First-principles data

1. rutile titanium dioxide, (v(O) + Al(Ti)) complex, charge 0, spin 1/2, about C1 symmetry, nucleus: Ti with 6 O at 1.99 to 2.08 Å, with the most spin: DFT-HSE06 (remark: not checked against measurements) quadrupole coupling eQVzz/h of ⁴⁷Ti 36.5 MHz, field-gradient asymmetry η 0.44